Experiment gives NbC (Fm-3m) a bulk modulus of 296 GPa. PBEsol gives rock salt NbC a bulk modulus of 322 GPa.
r2SCAN predicts that RuRh$_2$Ga$_3$ (space group P4/mmm, #123) has a calculated band gap of 0.00 eV.